Computed values

## In2CoNiSb2 (space group #160), +0.5% biaxial strain in the (10-10) plane
r²SCAN+rVV10 results
calculated band gap: 0.00 eV

## MgHfN2 (space group #166)
r²SCAN+rVV10 results
calculated band gap: 1.61 eV